r2SCAN meta-GGA gives cubic RbSnBr₃ [No. 221] a computed bandgap of 0.72 eV.
MACE-MPA-0 (machine-learned potential) predicts that monoclinic CoNiCu₂ [No. 10] ((1+1) SL) has an arithmetic mean of the Voigt and Reuss shear moduli of 64.76 GPa and a Hill-averaged Young's modulus of 171.7 GPa.
r2SCAN meta-GGA gives monoclinic Ag₂InSn [No. 10] ((1+1) SL) a mean atomic volume of 21.4 Å³/atom.
MACE-MPA-0 (machine-learned potential) predicts that orthorhombic AuAgInSn [No. 25] ((1+1) SL) (remark: doubtful: it relaxed to a cell whose proportions differ from the given one's by over 8%) has a mean atomic volume of 23.5 Å³/atom.
non-SCC DFTB+LJ (tight binding) predicts that a 2D sheet of MoS₂ (2L, θ = 180°, S-over-hollow registry) has a computed bandgap of 1.95 eV.
SCAN gives a sheet of C (two layers, parallel, C over a hollow) (remark: doubtful) an E_vac − E_F of 4.30 eV.
PW91 gives trigonal In₂AlBN₄ [No. 156] ((2+2) SL) a mean atomic volume of 12.3 Å³/atom.
GGA-PBEsol predicts that monoclinic Mn₂Fe₂Pt₂CoNi [No. 7] ((2+2) SL) has a net spin moment of 1.74 μB per atom.